Calculated properties

| Crystal | Method | Schottky barrier Φ_n [eV] |
|---|---|---|
| Pd(001) in contact with ZrO2(101) (tetragonal zirconia type) | r2SCAN+rVV10 with HSE06 band edges | 2.24 |